We ran r2SCAN+rVV10 on CdBe4Te5 (001) (#115) and found that its E_surf is 0.64 J/m^2.
When Zn3MnO4 (#121) (temperature: 300) is calculated with r2SCAN+U, the relative weight of four-phonon processes in the scattering of heat-conducting phonons at room temperature (r2SCAN+U Boltzmann transport) is 15.4 %, the phonon mean free path at 50% cumulative lattice thermal conductivity at room temperature (BTE, r2SCAN+U) is 106.3 nm and the r2SCAN+U isotope effect P = κ_pure/κ_nat − 1 on the lattice thermal conductivity at room temperature is 6.9 %.
We ran DFT (r2SCAN) on FeBe4Si (#216) and found that its formation energy from the elements is -0.16 eV/atom.
When Zr2Al5Si (001) (#11) is calculated with DFT (r2SCAN), the E_surf is 1.57 J/m^2.
We ran r2SCAN+rVV10 on InGaSeS2 (#36) and found that its phononic thermal conductivity κph parallel to the crystallographic a axis at room temperature from the BTE at the r2SCAN level is 6.65 W/m·K, its κL along b at room temperature (r2SCAN, phonon BTE) is 1.11 W/m·K, its lattice thermal conductivity along [001] at room temperature obtained by solving the BTE with r2SCAN force constants is 5.91 W/m·K, its phonon mean free path at 50% cumulative lattice thermal conductivity at room temperature (BTE, r2SCAN) is 76.4 nm, its isotope-pure κph at room temperature, averaged over directions (BTE, r2SCAN) is 4.59 W/m·K and its 4ph scattering rate Γ_4ph normalised by the total rate for heat-carrying modes at room temperature (BTE with r2SCAN force constants) is 6.0 %.
We ran DFT (r2SCAN) on Ag3HgVO4 (#1) and found that its volume is 15.4 Å^3/atom.
We ran anisotropic Eliashberg theory in r2SCAN on K3Ag (C2/m) (spin-orbit: if heavy) and found that its anisotropic Eliashberg Tc with the r2SCAN functional (incl. SOC correction, if any) is 0.0 K.
We ran DFT (r2SCAN) on U2V2C3 (100) (#12) and found that its WF is 3.68 eV.